PET-OMAD-S+D3(BJ) (machine-learned potential) gives InGaAlP3 in No. 44 a lowest optical phonon at the zone centre (negative if imaginary) of 66.32 cm⁻¹, a mean lattice thermal conductivity at 300 K of 29.74 W/(m K) and a mean lattice thermal conductivity at 300 K with a single isotope of each element of 30.04 W/(m K).
r²SCAN gives TaTiW2 in No. 225 an elastic constant C44 of 62.03 GPa, a Poisson's ratio (Hill average) of 0.376, a longitudinal speed of sound in a polycrystal of 4.527 km/s, a transverse speed of sound in a polycrystal of 2.022 km/s and an elastic Debye temperature of 267.1 K.
DFT-LDA gives Rb2Pt in Fm-3m (remark: without LO-TO splitting) a top optical phonon of 89 cm⁻¹.
HSE gives Ga2S2Se in Cc an energy of formation of -0.75 eV per atom.
GGA-PBEsol predicts that Na2CdS2 in No. 156 has an energy of formation of -0.88 eV per atom.
DFT-LDA predicts that PtN2O2 in R-3m (remark: doubtful: it relaxed to a cell whose proportions differ from the given one's by over 8%; without LO-TO splitting) has a top optical phonon of 2288 cm⁻¹.
vdW-DF2 predicts that SrMg2Ag4 in No. 139 has a theoretical band gap of 0.00 eV.
r²SCAN gives SrCaMgP2 in No. 36 a mean electron mass of 0.37 electron masses.
WC predicts that CaLaFe2C2 in No. 74 has a density of states within about 0.4 eV of the Fermi level of 0.890 states/eV per atom and an energy of mixing from CaFeC and LaFeC in the P4/nmm structure of 16.60 meV/atom.
rigid-ion Morse (force field) predicts that BaCaO2 in Pmma has a volume of 17.6 Å³ per atom.
GGA-PBEsol predicts that Fe3Pt2Ni in No. 123 has a density of states within about 0.4 eV of the Fermi level of 0.826 states/eV per atom, a spin polarisation near the Fermi level of -39.20 %, a highest zone-centre vibration of the computed cell of 279.6 cm⁻¹ and a largest spin moment on one atom of 2.828 μB.
SCAN gives RbPtO6I in No. 149 (biaxial ε∥ = +1.6%, (11-20) plane) a theoretical smallest direct gap of 2.541 eV.
GGA-PBEsol predicts that RuRhGaGe in No. 216 has a theoretical band gap of 0.00 eV.
r²SCAN+D3(BJ)-ATM predicts that CsTlO2 in R-3m (-1.5% biaxial strain in the (0001) plane) has a lowest optical phonon at the zone centre (negative if imaginary) of 53.20 cm⁻¹, a mean electronic relative permittivity of 5.016 and a long-wavelength refractive index (mean over directions) of 2.240.
DFT-LDA predicts that LiCoO2 in No. 59 has a density of states within about 0.4 eV of the Fermi level of 0.588 states/eV per atom.
r²SCAN+SOC predicts that MoCuAl4 in No. 123 has a density of states within about 0.2 eV of the Fermi level of 0.447 states/eV per atom.
r²SCAN predicts that Si3Ge2Sn in I-4m2 has a mean electron mass of 0.28 electron masses.
GGA-PBEsol gives CaHgO2 in No. 194 a lowest optical phonon at the zone centre (negative if imaginary) of 18.14 cm⁻¹, a mean electronic relative permittivity of 4.279, a mean lattice thermal conductivity at 300 K of 15.31 W/(m K), a lattice thermal conductivity across the c axis at 300 K of 13.30 W/(m K), a lattice thermal conductivity along the c axis at 300 K of 19.34 W/(m K) and a mean lattice thermal conductivity at 300 K with a single isotope of each element of 15.57 W/(m K).
PET-MAD-S 1.6 (machine-learned potential) predicts that NaPbSeI in No. 160 has a lowest optical phonon at the zone centre (negative if imaginary) of 50.98 cm⁻¹, a mean lattice thermal conductivity at 300 K of 0.880 W/(m K), a lattice thermal conductivity across the c axis at 300 K of 1.002 W/(m K), a lattice thermal conductivity along the c axis at 300 K of 0.637 W/(m K) and a mean lattice thermal conductivity at 300 K with a single isotope of each element of 0.882 W/(m K).
GGA-PBEsol gives Pd3Au in No. 65 a volume of 15.1 Å³ per atom.
HSE gives CsKO2Cl in Cm a density of states within about 0.2 eV of the Fermi level of 0.865 states/eV per atom, a shear modulus (Hill average) of 4.68 GPa, a Young's modulus (Hill average) of 12.76 GPa, a Poisson's ratio (Hill average) of 0.363, a longitudinal speed of sound in a polycrystal of 2.767 km/s and a transverse speed of sound in a polycrystal of 1.282 km/s.
r²SCAN gives Cd2SiGePAs3 in No. 1 a volume of 23.9 Å³ per atom.
r²SCAN gives stannite Cu2ZnGeS4 in I-42m a volume of 18.5 Å³ per atom.
r²SCAN predicts that LiCdSb in P63mc has a theoretical smallest direct gap of 0.518 eV.
HSE gives NbPdSi in No. 189 a density of states within about 0.2 eV of the Fermi level of 0.649 states/eV per atom.
rev-vdW-DF2 gives TlGaCl5F in No. 1 (remark: doubtful: it includes the strain energy of another functional's geometry) an energy of mixing from TlGaF6 and TlGaCl6 in the R-3 structure of 24.41 meV/atom.
r²SCAN predicts that La2AlCd in No. 65 has a density of states within about 0.4 eV of the Fermi level of 0.723 states/eV per atom.
AK13 gives K2TlVSe4 in No. 121 (+2% strain along the [001] axis, no transverse cell relaxation) a theoretical band gap of 1.87 eV.
HLE17 gives Cd2SiTe4 in I-42m (remark: doubtful) a hole mass (harmonic mean over directions) of 0.676 m_e.
GGA-PBEsol gives CaP2 in P21/m a lowest optical phonon at the zone centre (negative if imaginary) of 101.6 cm⁻¹.
r²SCAN gives epsilon-Cu3Sn in No. 59 (applied [010]–[100] shear of +3%) (remark: doubtful: two programs disagree under PBEsol) a longest distance from Cu to its first shell of neighbours of 2.961 Å.
G0W0+BSE predicts that LiFeF6 in No. 148 (applied [0001]–[11-20] shear of +5.4%) has a binding energy of the lowest direct exciton of 3.699 eV and an energy of the lowest bright exciton of 3.734 eV.